DFT results

With DFT (r2SCAN), we obtain for aluminum telluride (Imm2) a volume of 32.7 A^3/atom.

With HISS, we obtain for IrTeS2 (C2/m) a volume of 21.0 A^3/atom.

With SG4, we obtain for ZnHgSnGeP₄ (I4̄) a volume of 22.0 A^3/atom.

With DFT (r2SCAN), we obtain for AgAuIn2S4 (I-4) a volume of 24.4 A^3/atom.